First-principles data

formula	system	method	remark	ΔE vs. stoichiometric interface (ref. O₂, 0 K, no correction) [eV per O removed]
short-circuited W(110)/Hf₀.₅Zr₀.₅O₂(001)/W(110) capacitor with a polar Pca2_1 film	8 cation planes thick, ordered alloy, bcc W strained to fit the film, abrupt single-domain model, polarization counted from cubic fluorite, with 1/6 O removed for each outermost cation at its top interface, polarized away from the top interface	RPBE on r2SCAN+rVV10 geometries	not checked against measurements; includes any change in the interface's reconstruction	3.52